Calculated properties

We ran PBEsol on perovskite SrTiO3 with 1 Ba for Sr in 4 formula units ((001) film at -2% biaxial strain, space group Cmm2, pseudocubic axes a ≤ b) (remark: not checked against measurements; for one orientation of the dopants) and found that its unit cell parameter a is 3.839 Å, its lattice parameter b is 3.839 Å, its cell parameter along the c axis is 4.015 Å, its V/f.u. is 59.18 Å^3 and its mean bridging-anion bond angle between neighbouring octahedra is 172.4 degrees.

We ran r2SCAN-D4//ωB97X-D3(BJ) on the gas-phase dissociative electron attachment e⁻ + SiCl2(OiPr) → SiCl2⁻ + OiPr (remark: not checked against measurements) and found that its 0 K thermochemical limit for the reaction is 1.88 eV.

When the gas-phase dissociative electron attachment e⁻ + InEt(hmds) → In(hmds)⁻ + C2H5 (hmds: bis(trimethylsilyl)amido) is calculated with PBE0-D3(BJ)//ωB97X-D3(BJ) (remark: not checked against measurements), the 0 K thermochemical limit for the reaction is 0.13 eV.

When CH₂CHCHCH₂-covered Ir(111) (lateral cell area: 1.03 nm²) is calculated with optB88-vdW//rev-vdW-DF2, the integral adsorption energy per adsorbate at 1.0 nm⁻² (negative if bound) is -2.30 eV, the integral adsorption energy per adsorbate at 1.9 nm⁻² (negative if bound) is -2.21 eV, the integral adsorption energy per adsorbate at 2.9 nm⁻² (negative if bound) is -2.14 eV and the integral adsorption energy per adsorbate at 3.9 nm⁻² (negative if bound) is -1.81 eV.

When the reaction MoF6 → MoF5* + F* at a full inhibitor layer of bis(dimethylamino)dimethylsilane (bound by SiMe2(NMe2)2 + H* → SiC4H12N* + C2H7N; 1.8 per nm²) on amorphous Al2O3 with 7.2 OH per nm² (1.11 nm² cell, gas at 10 Pa) is calculated with transition-state theory on HSE06-D3(BJ)//r2SCAN+rVV10 (remark: not checked against measurements; from a constrained structure, not a true saddle; its electronic state is in doubt; one patch of a glass that a learned potential made; other bonds change too; the slab has a lower form; the top may be a constrained point on the way into the layer; with estimated vibrations), the log10 of the reaction probability per impingement at T = 400 °C is -3.5.

We ran ωB97X-D3(BJ) on the transition state of the gas-phase reaction HfCp2Cl2 + cyclo[NHSiH2NHSiH2] → Hf(NHSiH2NHSiH2Cl)Cp2Cl (singlet path; second reactant: a molecular model of a silazane ring of two Si; surface modeled: silicon nitride) and found that its incipient Si–Cl bond distance is 2.34 Å and its MBO(Si···Cl) for the bond being formed is 0.61.

When a single gas-phase pair of neutral Co and W atoms (lowest electronic state found, unrestricted calculation) is calculated with scalar-relativistic LDA (remark: unlike r2SCAN's), the net unpaired electron count at an internuclear distance of 0.45 Å is 1 and the net unpaired electron count at an internuclear distance of 0.7 Å is 3.

When the gas-phase reaction InMe2(nBu) → InHMe2 + C4H8 (C4H8: 1-butene) is calculated with CCSD(T)//PBE0-D3(BJ) (remark: not checked against measurements), the ΔH_rxn at 298 K is 95.1 kJ/mol.